First-principles data

According to AM05, cobalt-site gold (site 2 of 2) in NiCo3Si8 in No. 65 (site fraction 1/6) (remark: doubtful: it includes the strain energy of another functional's geometry) has a ΔE_sub of 2.42 eV.
At the MS2 level, the (0001) surface of alpha-Ti in P63/mmc (18.3 Å film) shows an electronic density of states near the Fermi level (within about 0.2 eV) of 1.208 states/eV per atom.
At the DFT (PBE) level, a neutral Zn-on-Mg antisite (site 1 of 2) in Mg2Zn3S5 in Cm (30-atom cell) shows a calculated maximum gap around the Fermi energy of 2.235 eV and a calculated occupied-unoccupied gap of 2.235 eV.
According to DFT (PBE), CaGe2Sn3O6 in No. 8 (remark: doubtful) has an effective mass of electrons of 0.72 m_e.
At the DFT (LDA) level, the (010) surface of In2SbAs in Cm (13.4 Å film) shows a VBM depth below vacuum of 4.75 eV.
According to DFT (PBE), B substituting for Si in Si2N2O in Cmc21 (1 in 12) has a cell length a of 8.894 Å, a lattice parameter b of 5.490 Å, a c-axis lattice parameter of 4.860 Å, a ⟨d⟩ from the doped site to its 4 NNs of 1.563 Å and a relative variation of the volume per atom of -2.527 %.
According to PET-MAD-S 1.6 (machine-learned potential), the neutral tellurium vacancy (site 3 of 4) in Mo3WSe4Te4 in No. 156 (relative to the pure elements, supercell of 36 atoms) (remark: doubtful: it includes the strain energy of another functional's geometry) has an E_form of 2.35 eV.
At the PBE+D3(BJ) level, an ultrathin sheet of Mo2SSe3 in No. 8 (layer number N = 1) shows a calculated energy gap of 1.57 eV.
According to DFT (PBEsol), Bi substituting for Se in CaY2Te2Se2 in P2/m (1 in 8) has a total spin moment ms of the cell of 0.999 μB and a largest single-site spin moment (m_max) of 0.289 μB.
At the HSE06@PBE level, a (0001) film of Si3N4 (about 7 Å thick, with P for the outermost N) shows a calculated energy gap of 2.76 eV.
According to PET-OMAD-S (machine-learned potential), zirconium silicon sulfide (ZrSiS) in No. 129 has a formation energy per atom of -1.35 eV per atom.
According to DFT (PBEsol), the (001) surface plane of clinopyroxene magnesium metagermanate in No. 15 (slab thickness = 5.1 Å) has a VBM depth below vacuum of 6.40 eV.
At the rev-vdW-DF2 level, a sheet of InGa3Se4 in Cm (2 layers) (remark: doubtful) shows an E_vac − E_CBM of 4.65 eV.
At the DFT (PBEsol) level, neutral antisite indium on the scandium sublattice in In2Sc2YN5 in No. 12 (relative to the pure elements, supercell of 30 atoms) shows an E_form of 4.42 eV.
According to PW91, C15 Zn2Hf (remark: doubtful) has an electronic density of states near the Fermi level (within about 0.4 eV) of 0.911 states/eV per atom.
According to DFT (PBEsol), Ga2AlLi3O6 in No. 12 has a crystal density of 4.560 g/cm3, an average distance from each atom to its closest neighbor of 1.985 Å, a cell length a of 4.989 Å, a lattice parameter b of 8.639 Å, a c-axis lattice parameter of 5.068 Å and a β angle of the conventional unit cell of 109.2 deg.